rev-vdW-DF2 run on Zn3In2S6 (P3m1, No. 156), Cu_Zn (site 3 of 3), substitution level 1/9 finished: substitution energy = 0.77 eV
DFT (PBEsol) run on CoNiSi (F-43m, No. 216), Al_Ni, substitution level 1/8 (remark: doubtful) finished: net spin magnetization integrated over the cell = 9.502 μ_B